Computed values

With r2SCAN, we obtain for Ru4GeSi3 (R3) (remark: doubtful: the gap is so narrow that the bands may be inverted) a hole mass (harmonic mean over directions) of 1.297 m_e.
Calculations on orthorhombic AgLuSrSe$_{3}$ (Cmcm) with BEEF-vdW yield a hole mass (harmonic mean over directions) of 0.428 m_e.
With PBEsol, we obtain for tetragonal Zn$_{4}$As$_{2}$IBr (I$\bar{4}$) a hole mass (harmonic mean over directions) of 0.566 m_e, a shear modulus (Hill average) of 16.94 GPa, a Young's modulus (Hill average) of 44.74 GPa, a highest zone-centre vibration of the computed cell of 293.5 cm⁻¹, an energy of mixing from Zn2AsBr and Zn2AsI in the I-42d structure of 4.700 meV/atom and a Poisson's ratio (Hill average) of 0.321.
Calculations on tetragonal AgK$_{2}$CsO$_{2}$ (I4/mmm) with PBEsol+D3 yield a hole mass (harmonic mean over directions) of 2.218 m_e.
Calculations on Ba2La2O2Se3 (C2/m) with TM (remark: doubtful) yield a hole mass (harmonic mean over directions) of 0.694 m_e.
Calculations on cubic Ag$_{3}$CsBr$_{4}$ (Pm$\bar{3}$m) with PBEsol (remark: doubtful) yield a hole mass (harmonic mean over directions) of 0.733 m_e.
With PBEsol, we obtain for tetragonal Sr$_{3}$BaBr$_{4}$I$_{4}$ (I4mm) (remark: doubtful) a hole mass (harmonic mean over directions) of 1.213 m_e.
Calculations on monoclinic VRbOBr$_{4}$ (C2) with r2SCAN (remark: doubtful) yield a hole mass (harmonic mean over directions) of 4.977 m_e.
Calculations on rhombohedral Mg$_{3}$BeS$_{2}$Te$_{2}$ (R3m) with r2SCAN yield a hole mass (harmonic mean over directions) of 0.480 m_e.
With r2SCAN, we obtain for rhombohedral Zn$_{4}$MgS$_{5}$ (R3m) a hole mass (harmonic mean over directions) of 0.499 m_e.
With r2SCAN, we obtain for LiKMoSe4 (I-4) (remark: doubtful) a hole mass (harmonic mean over directions) of 4.663 m_e.
Calculations on K$_{2}$PbSnAs$_{2}$ (P3m1, no. 156) with r2SCAN yield a hole mass (harmonic mean over directions) of 0.386 m_e.
Calculations on tetragonal Ti$_{2}$HfPb$_{3}$O$_{9}$ (P4mm) with mBEEF (remark: doubtful: it relaxed to a cell whose proportions differ from the given one's by over 8%) yield a hole mass (harmonic mean over directions) of 0.696 m_e.
With PBEsol, we obtain for Cu2CdSiS2Se2 (Fmm2) a hole mass (harmonic mean over directions) of 0.386 m_e, a shear modulus (Hill average) of 27.69 GPa, a Young's modulus (Hill average) of 74.17 GPa, a Poisson's ratio (Hill average) of 0.339 and a longitudinal speed of sound in a polycrystal of 4.757 km/s.
With SCAN+rVV10, we obtain for tetragonal ScCuTe$_{2}$ (I$\bar{4}$2d) (remark: doubtful) a hole mass (harmonic mean over directions) of 1.872 m_e.
With r2SCAN+D3(BJ)-ATM, we obtain for Rb2TlTaSe4 (I-42m) a hole mass (harmonic mean over directions) of 1.010 m_e.